Computed values

ordered GaP0.8Sb0.2 [#8] by r2SCAN+SOC => conduction-band effective mass 0.26 m_e
C2 Cr1 O6 Tl1 [#148] by AM05 => largest single-site spin moment (m_max) 2.855 μB